DFT results

| Compound | Method | Energy of formation [eV/atom] |
|---|---|---|
| γ′-NiFe$_3$N | r²SCAN | -0.05 |